ZrVMo2N4 (P2/m), P2/m order with 22% unlike pairs by DFT-r2SCAN → cell parameter a 4.993 angstrom, cell parameter along the b axis 2.900 angstrom, c 5.643 angstrom, mass per unit volume 7.927 g/cm³, average nearest-neighbor distance ⟨d_NN⟩ 2.155 angstrom
Mn5WSc4 (P4/mmm), spins ferromagnetic by DFT-PBEsol → cell parameter a 3.050 angstrom, c 16.14 angstrom, mass per unit volume 7.061 g/cm³, average nearest-neighbor distance ⟨d_NN⟩ 2.674 angstrom
CoRh2 (Cm), spins parallel by DFT-PBEsol → cell parameter a 9.553 angstrom, cell parameter along the b axis 2.646 angstrom, c 6.214 angstrom, mass per unit volume 11.55 g/cm³, average nearest-neighbor distance ⟨d_NN⟩ 2.550 angstrom
Al3Ga4NAs6 (R3m) by DFT-r2SCAN → cell parameter a 3.917 angstrom, c 66.99 angstrom, mass per unit volume 4.608 g/cm³, average nearest-neighbor distance ⟨d_NN⟩ 2.346 angstrom
Ca2Ni4AgSb3 (P-4m2) by DFT-r2SCAN → cell parameter a 4.335 angstrom, c 10.14 angstrom, mass per unit volume 6.865 g/cm³, average nearest-neighbor distance ⟨d_NN⟩ 2.649 angstrom
Bi3Sn2Au6Sb (Amm2), -0.8% uniaxial strain along [001] by DFT-r2SCAN → cell parameter a 5.800 angstrom, cell parameter along the b axis 5.794 angstrom, c 17.35 angstrom, mass per unit volume 12.35 g/cm³, average nearest-neighbor distance ⟨d_NN⟩ 2.841 angstrom, minimum distance from Bi to its nearest neighbors 2.864 angstrom
ScYAl2N4 (Cmmm), at 6 GPa by DFT-HSE06 → cell parameter a 6.230 angstrom, cell parameter along the b axis 8.775 angstrom, c 3.111 angstrom, mass per unit volume 4.762 g/cm³, average nearest-neighbor distance ⟨d_NN⟩ 2.171 angstrom, average Y-site bond length (6 nearest neighbors) 2.249 angstrom
SnGe2STe2 (P-3m1), at 3 GPa by DFT-r2SCAN → cell parameter a 4.109 angstrom, c 10.08 angstrom, mass per unit volume 6.211 g/cm³, average nearest-neighbor distance ⟨d_NN⟩ 2.855 angstrom, minimum distance from Sn to its nearest neighbors 3.088 angstrom, maximum first-shell Sn–neighbour separation r_max 3.088 angstrom